Calculated properties

Ge–Si bond oxidation in Ge(SiH$_3$)$_2$(OH)-SiH$_3$ (SiGe model cluster) by aqueous HO$_2$⁻, 3 extra explicit H2O, [etchant] = 1 M, multistep oxidation pathway by r2SCAN-D4/SMD//B3LYP-D4 (remark: this method missed its lab check; ωB97M-V's barriers for Ge and SiGe are far above those from measured etch rates) => Gibbs free energy of activation ΔG‡ at 25 °C for the greatest climb from the reactants or any previously reached minimum 21.3 kJ mol⁻¹, common logarithm of the transition-state theory (TST) rate per bond per second in 1 molar etchant at 25 °C 9.1
amorphous InGaZnO4 of low density (5.24 g/cm³), Zn atom (bonded to 4 O; 3.49 Å from the defect) at interstitial H (charge +1; as a hydroxyl; nearest metals Ga at 2.4 Å, Zn at 2.5 Å, Ga at 2.7 Å, Ga at 3.4 Å and Zn at 3.5 Å) by r2SCAN (remark: not checked against measurements; a learned potential made the glass; without the cell's charged background, about 0.2 eV higher per unit of positive charge; with the core hole its sign may differ) => Zn 1s binding energy shift without final-state effects, relative to the Zn average in the defect-free film -0.17 eV, Zn 1s binding energy shift without final-state effects, relative to the same atom in the absence of the defect -0.04 eV
amorphous indium gallium zinc oxide with an atomic ratio of In:Ga:Zn = 1:2:1, O atom (bonded to 1 In, 2 Ga and 1 Zn; 3.38 Å from the defect) at an O vacancy holding one H (charge -1; as H on metal; the missing O was bonded to 1 In and 2 Ga; nearest metals Ga at 1.9 Å, In at 2.5 Å, Ga at 2.7 Å, In at 3.0 Å and In at 3.6 Å) by HSE06 on r2SCAN geometries (remark: such values missed their lab check; a learned potential made the glass; metals trap two of the electrons, and in HSE06 such forms are almost never as stable as charge +1; includes a lasting rearrangement of the glass) => C_Q (e²qQ/h) of ¹⁷O 1.17 MHz
gas-phase reaction SOCl2 → SCl2 + O by CCSD(T)//PBE0-D3(BJ) (remark: not checked against measurements) => bond dissociation enthalpy (BDE) at 298 K 416.6 kJ mol⁻¹
adlayer of WCp on W(110), lateral cell area: 1.14 nm² by RPBE//rev-vdW-DF2 (remark: not checked against measurements; lies above a mixture of thinner and denser layers in rev-vdW-DF2) => integral formation energy per adsorbate at 1.8 nm⁻², W(s)/CH$_4$(g)/H$_2$(g) references 6.00 eV, integral formation energy per adsorbate at 2.6 nm⁻², W(s)/CH$_4$(g)/H$_2$(g) references 5.90 eV, integral formation energy per adsorbate at 4.4 nm⁻², W(s)/CH$_4$(g)/H$_2$(g) references 6.84 eV
α-silicon nitride, platinum-for-silicon substitution, substitutional on Wyckoff site 6c, surrounded by 4 nitrogen atoms at a mean 1.74 Å, atoms taken from and returned to the pure elements by r2SCAN with HSE06 band edges (remark: not checked against measurements) => midgap formation energy 8.02 eV, thermodynamically stable charge state at E$_F$ = E$_{VBM}$ + E$_g$/2 -1 e
monoclinic zirconia (P2$_1$/c), fluorine-for-oxygen substitution, charge 0, spin 1/2, on the O site with 3 Zr at a mean 2.09 Å, about C1 symmetry, nucleus: Zr with 7 O at 2.07 to 2.29 Å, 3.32 Å from the atom with the most spin by DD-PBE0 on HSE06 geometries (remark: hardly checked against measurements for such a metal; much of the isotropic part may be the PAW potential's error; the isotropic part is numerically unsure by about 3 MHz; the orbital term is left out, and may be large; the isotropic part lacks core polarization) => isotropic hyperfine parameter a for zirconium-91 11.0 MHz
amorphous Al$_2$O$_3$ layer between (110)-oriented molybdenum electrodes with an additional 6.2 oxygen atoms per square nanometre, Mo atom (bonded to 11 Mo at 2.52 to 3.18 Å; bonded to the added Mo; in the electrode's outer plane) at Mo on Al's site (1.9 Å into the amorphous Al2O3 from the electrode's outer plane) in a stack by PBEsol ΔSCF on r2SCAN geometries (remark: atoms' shifts narrowly missed their lab check; one small model of the interface; the stack has a lower, rebuilt form; includes a wider rearrangement of the stack) => Mo 3d5/2 XPS peak position in binding energy (E$_F$ = 0, calibrated to one measured peak) 227.81 eV, Mo 3d XPS peak shift on the binding-energy scale, measured from the mean position inside the defect-free electrode -0.31 eV, Mo 3d ΔBE (initial-state part, ref. mean BE inside the electrode without the defect) -0.40 eV, final-state shift ΔE$_{final}$(Mo 3d) from the defect-free electrode-interior average 0.09 eV